First-principles data

Formula  Space group  Method  Remark  E_f [eV per atom]
VZrCN  P4mm  PET-OMat-S (machine-learned potential)  -  -0.96
cubic BeHg3S4  P-43m  DFT (PBEsol)  doubtful: two programs disagree under PBEsol  -0.36
orthorhombic Hg5MgSe5Te  Pmm2  DFT (PBEsol)  -  -0.32
rhombohedral CdPbF6  R-3  r2SCAN meta-GGA  -  -2.11
orthorhombic KVHFCl2  Pmmm  optB88-vdW  doubtful: it includes the strain energy of another functional's geometry  -1.82
orthorhombic ScRh4In3  Pmmm  WC  doubtful: it includes the strain energy of another functional's geometry  -0.61
orthorhombic NaAg3HfS4  Ima2  r2SCAN meta-GGA  -  -0.82
rhombohedral KBiSeTe  R3m  DFT-LDA  -  -0.77
PdSi3P4  I-42m  optB86b-vdW  doubtful: it includes the strain energy of another functional's geometry  -0.20
orthorhombic ordered SrBaSi0.5Ge0.5  Imma  DFT (PBEsol)  -  -0.31
trigonal Mn2GeBr6  P-31m  rev-vdW-DF2  -  -0.91
tetragonal CaCu2As2  P4/nmm  vdW-DF3-opt2  -  -0.50
rhombohedral NiSbSn  R-3m  PET-OMat-S (machine-learned potential)  -  -0.11
cubic CrMn2Pt  Fm-3m  MS-B86bl  doubtful  -0.34
rhombohedral NaFeSb2O6  R3  DFT (PBEsol)  not the ground state; doubtful: it relaxed to a cell whose proportions differ from the given one's by over 8%  -1.42
monoclinic BaSrCaLaTe4  P2/m  DFT (PBEsol)  -  -1.67
trigonal CdBe7S5Se3  P3m1  DFT (PBEsol)  -  -0.88
NbW2S2Se4  P3m1  rev-vdW-DF2  -  -0.77
PtNi3Se6  R3  DFT (PBEsol)  -  -0.30
monoclinic SnHg2STe2  C2/m  r2SCAN meta-GGA  -  -0.17
orthorhombic MoFe3  Cmcm  MACE-MPA-0 (machine-learned potential)  -  0.08
rhombohedral HfPd4Al3  R-3m  PET-OMAD-S (machine-learned potential)  -  -0.84
tetragonal Ag3CuS2  I41/a  PBEsol+D3(BJ)  doubtful: it includes the strain energy of another functional's geometry  -0.02
Y2NbCu6  P6/mmm  HSE06 hybrid DFT  doubtful: it includes the strain energy of another functional's geometry  0.01